Computed values

We ran r2SCAN+rVV10 on Ba4GeTe2 in Pbam and found that its computed band gap is 0.41 eV.

When Bi19Ca2Mg20Na18Rh in P4 is calculated with r2SCAN+rVV10, the ΔHf is -0.50 eV atom⁻¹.